{"formula": "the gas-phase dissociative ionization e⁻ + BBr3(PMe3) → BBr2(PMe3)⁺ + Br + 2 e⁻", "xc": "PBE0-D3(BJ)//ωB97X-D3(BJ)", "remark": "not checked against measurements", "thermochemical onset at 0 K [eV]": 9.39}
{"formula": "gas-phase electron-impact dissociative ionization e + SiO(OH) → Si(OH)⁺ + O + 2e", "xc": "r2SCAN-D4//ωB97X-D3(BJ)", "remark": "not checked against measurements", "thermochemical onset at 0 K [eV]": 12.72}
{"formula": "the gas-phase dissociative electron attachment e⁻ + Ir(C2H4) → Ir⁻ + C2H4", "xc": "ωB97M-V//ωB97X-D3(BJ)", "remark": "not checked against measurements", "thermochemical onset at 0 K [eV]": 0.51}
{"formula": "Ru(NH2)⁻ + F dissociation channel of electron attachment to an isolated RuF(NH2) molecule", "xc": "PBE0-D3(BJ)//ωB97X-D3(BJ)", "remark": "not checked against measurements; a ground state's spin is unsure", "thermochemical onset at 0 K [eV]": 4.23}
{"formula": "the gas-phase dissociative ionization e⁻ + TeO2Br2 → TeOBr2⁺ + O + 2 e⁻", "xc": "B2GP-PLYP-D3(BJ)//ωB97X-D3(BJ)", "remark": "not checked against measurements", "thermochemical onset at 0 K [eV]": 12.09}
{"formula": "gas-phase dissociative electron attachment e⁻ + MeN=CH2 → CH2NCH2⁻ + H", "case": "parent molecule: N-methylmethanimine", "xc": "B2GP-PLYP-D3(BJ)//ωB97X-D3(BJ)", "remark": "not checked against measurements", "thermochemical onset at 0 K [eV]": 3.09}
{"formula": "gas-phase dissociative ionization e⁻ + Ni(CO)3(thf) → Ni(CO)3 + THF⁺ + 2 e⁻", "case": "thf: tetrahydrofuran", "xc": "r2SCAN-D4//ωB97X-D3(BJ)", "remark": "not checked against measurements", "thermochemical onset at 0 K [eV]": 9.50}
{"formula": "gas-phase electron-impact dissociative ionization e + GaOI → GaO⁺ + I + 2e", "xc": "r2SCAN-D4//ωB97X-D3(BJ)", "remark": "not checked against measurements", "thermochemical onset at 0 K [eV]": 12.53}
{"formula": "WF⁻ + Cl dissociation channel of electron attachment to an isolated WFCl molecule", "xc": "r2SCAN-D4//ωB97X-D3(BJ)", "remark": "not checked against measurements; a ground state's spin is unsure", "thermochemical onset at 0 K [eV]": 3.50}
{"formula": "gas-phase dissociative ionization e⁻ + AsPhCl2 → AsPhCl⁺ + Cl + 2 e⁻", "xc": "ωB97M-V//ωB97X-D3(BJ)", "remark": "not checked against measurements", "thermochemical onset at 0 K [eV]": 10.74}
{"formula": "gas-phase dissociative ionization e⁻ + MoCpMe(CO)3 → MoMe(CO)3⁺ + Cp + 2 e⁻", "xc": "ωB97M-V//ωB97X-D3(BJ)", "remark": "not checked against measurements", "thermochemical onset at 0 K [eV]": 11.35}
{"formula": "gas-phase dissociative electron attachment e⁻ + AlMe(Me-amd) → Al(Me-amd)⁻ + CH3", "case": "Me-amd: N,N'-dimethylacetamidinato", "xc": "PBE0-D3(BJ)//ωB97X-D3(BJ)", "remark": "not checked against measurements", "thermochemical onset at 0 K [eV]": 2.36}